Calculations on an O atom (neighbours Ga at 1.83 Å (which has 4 O), Ga at 1.92 Å (4 O), Ga at 1.96 Å (3 O); 3.3 Å from the defect) at an O vacancy (charge 0; the missing O was bonded to 3 In and 1 Ga; nearest metals Ga at 1.6 Å, In at 2.1 Å, In at 2.6 Å, In at 2.6 Å and Ga at 3.6 Å) in amorphous In-Ga oxide (In:Ga = 1:1) with HSE06 on r2SCAN geometries (remark: such values missed their lab check; a learned potential made the glass) yield a C_Q(¹⁷O) of 7.02 MHz and a quadrupolar asymmetry of 0.19.
With DFT-r2SCAN, we obtain for an O atom (bonded to 3 In; 3.36 Å from the defect) at an O vacancy holding two H (charge +2; as one H on metal and a hydroxyl; the missing O was bonded to 3 In; nearest metals In at 2.2 Å, In at 2.3 Å, In at 2.4 Å, In at 3.2 Å and In at 3.2 Å) in amorphous In2O3 (remark: such values missed their lab check; a learned potential made the glass) a C_Q(¹⁷O) of 4.43 MHz and a quadrupolar asymmetry of 0.35.
Calculations on an O atom (bonded to 2 Ga and 1 Zn; 3.48 Å from the defect) at interstitial H (charge -1; as a hydroxyl; nearest metals Zn at 2.4 Å, Ga at 2.5 Å, Ga at 2.6 Å, Zn at 2.6 Å and Ga at 2.9 Å) in amorphous Ga-Zn oxide (Ga:Zn = 1:1) with LAK on r2SCAN geometries (remark: such values missed their lab check; a learned potential made the glass; metals trap two of the electrons) yield a C_Q(¹⁷O) of 4.95 MHz.
With DFT-r2SCAN, we obtain for an O atom (bonded to 1 In, 1 Ga and 1 Zn at 1.84 to 2.17 Å) in amorphous mixed oxide of indium, gallium and zinc in the atomic proportions 2:3:1 (defect-free, melt-quenched sample 6) (remark: such values missed their lab check; a learned potential made the glass) a C_Q(¹⁷O) of 4.80 MHz and a quadrupolar asymmetry of 0.21.
With HSE06 on r2SCAN geometries, we obtain for an O atom (bonded to 3 In and 1 Zn at 2.06 to 2.25 Å) in amorphous In-Zn mixed oxide with a molar In-to-Zn ratio of 2:1 (defect-free, melt-quenched sample 8) (remark: such values missed their lab check; a learned potential made the glass) a C_Q(¹⁷O) of 1.82 MHz.
Calculations on an O atom (bonded to 3 In and 1 Zn; 3.03 Å from the defect) at interstitial H (charge -1; as H on metal; nearest metals In at 1.9 Å, In at 2.1 Å, Zn at 2.7 Å, Zn at 2.9 Å and In at 3.1 Å) in amorphous mixed oxide of indium, gallium and zinc in the atomic proportions 5:1:6 with DFT-r2SCAN (remark: such values missed their lab check; a learned potential made the glass; usually not the lowest form at this charge; the sign means little, as η is near 1) yield a C_Q(¹⁷O) of -3.62 MHz and a quadrupolar asymmetry of 0.97.
With HSE06 on r2SCAN geometries, we obtain for an O atom (bonded to 3 Ga; 3.90 Å from the defect) at interstitial H (charge -1; as a hydroxyl; nearest metals Ga at 2.4 Å, Ga at 2.4 Å, Ga at 2.7 Å, Zn at 2.8 Å and Ga at 3.1 Å) in amorphous Ga-Zn mixed oxide with a molar Ga-to-Zn ratio of 2:1 (remark: such values missed their lab check; a learned potential made the glass; metals trap two of the electrons; includes a lasting rearrangement of the glass) a C_Q(¹⁷O) of 5.60 MHz.
Calculations on an O atom (bonded to 3 In and 1 Zn; to 3 In without the defect; 2.57 Å from the defect) at an O vacancy with one H 2.6 Å away (charge -1; as H on metal; the missing O was bonded to 1 In, 1 Ga and 2 Zn; the metals nearest to the vacant site are Ga at 1.6 Å, In at 1.7 Å, Zn at 2.2 Å, Zn at 2.3 Å and Zn at 3.6 Å) in amorphous mixed oxide of indium, gallium and zinc in the atomic proportions 2:1:1 with HSE06 on r2SCAN geometries (remark: such values missed their lab check; a learned potential made the glass; metals trap two of the electrons, and in HSE06 such forms are almost never as stable as charge +1) yield a C_Q(¹⁷O) of 4.21 MHz.
Calculations on an O atom (bonded to 3 Ga at 1.82 to 1.96 Å) in amorphous Ga-Zn mixed oxide with a molar Ga-to-Zn ratio of 5:1 (defect-free, melt-quenched sample 4) with HSE06 on r2SCAN geometries (remark: such values missed their lab check; a learned potential made the glass) yield a C_Q(¹⁷O) of 6.23 MHz.
Calculations on an O atom (bonded to 3 Ga at 1.87 to 1.88 Å) in amorphous Ga2O3 (defect-free, melt-quenched sample 8) with HSE06 on r2SCAN geometries (remark: such values missed their lab check; a learned potential made the glass) yield a C_Q(¹⁷O) of 5.54 MHz.
With HSE06 on r2SCAN geometries, we obtain for an O atom (neighbours Ga at 1.91 Å (which has 4 O), Zn at 2.05 Å (4 O), In at 2.27 Å (5 O), In at 2.32 Å (5 O); 2.73 Å from the defect) at an O vacancy (charge 0; the missing O was bonded to 3 In; nearest metals In at 1.7 Å, In at 1.9 Å, In at 2.0 Å, In at 3.6 Å and Zn at 3.7 Å) in amorphous mixed oxide of indium, gallium and zinc in the atomic proportions 3:1:1 (remark: such values missed their lab check; a learned potential made the glass) a C_Q(¹⁷O) of 3.84 MHz and a quadrupolar asymmetry of 0.48.
Calculations on an O atom (bonded to 3 In; 3.72 Å from the defect) at an O vacancy (charge +2; the missing O was bonded to 2 In and 2 Ga; nearest metals Ga at 2.3 Å, Ga at 2.3 Å, In at 2.4 Å, In at 2.4 Å and In at 3.6 Å) in amorphous In-Ga mixed oxide with a molar In-to-Ga ratio of 2:1 with LAK on r2SCAN geometries (remark: such values missed their lab check; a learned potential made the glass) yield a C_Q(¹⁷O) of 4.38 MHz.